Calculated properties

[DFT (PBEsol)] MnIr5Nb2 (Amm2, #38): formation energy from the elements = -0.5 eV per atom
[DFT (r2SCAN)] Co2Mo (I41/amd, #141) (remark: doubtful: it includes the strain energy of another functional's geometry): formation energy from the elements = 0.2 eV per atom